{"formula": "Mg3 Sc1(110)", "sg": "Pm-3m", "xc": "DFT-r2SCAN", "WF [eV]": 3.65}
{"formula": "Ba2 Ge3 Pd1(012)", "sg": "Fmmm", "xc": "DFT-r2SCAN", "WF [eV]": 3.10}
{"formula": "Ag1 Se2(100)", "sg": "Pa-3", "xc": "DFT-r2SCAN", "WF [eV]": 5.25}
{"formula": "Ga1 Ge2 Ni3(10-10)", "sg": "P6/mmm", "case": "spin-restricted", "xc": "DFT-r2SCAN", "WF [eV]": 4.72}